First-principles data

Compound & Symmetry & System & Method & Remark & Result \\
\hline
In2VCS & P-6m2 & - & PBEsol & - & D(E) averaged from about 0.2 eV below to about 0.2 eV above E$_{F}$ 0.646 states/eV per atom; spin polarization near the Fermi level 34.63 %; maximum atom-resolved spin moment 0.438 μB \\
InN$_{6}$Sc$_{4}$Y & Cm & - & PET-OMAD-S (machine-learned potential) & without LO-TO splitting & highest-frequency Γ mode without LO–TO splitting 627 cm-1 \\
O$_{6}$RuSr$_{2}$Ti & P4/mmm & - & PBEsol & - & D(E) averaged from about 0.2 eV below to about 0.2 eV above E$_{F}$ 0.343 states/eV per atom; maximum atom-resolved spin moment 0.047 μB \\
rock-salt zirconium carbide & - & under an applied pressure of 15 GPa & PBEsol & - & D(E) averaged from about 0.2 eV below to about 0.2 eV above E$_{F}$ 0.148 states/eV per atom; ħω_p (directional average) 3.329 eV; mean ρ$_{0}$ × λ over crystal directions 28.96 10⁻¹⁶ Ω m² \\